First-principles data

| compound | symmetry | system | functional | computed energy band gap [eV] |
|---|---|---|---|---|
| C10H8N6 | P21/c | applied [100]–[010] shear of +2.25% | r2SCAN+D4 | 3.1 |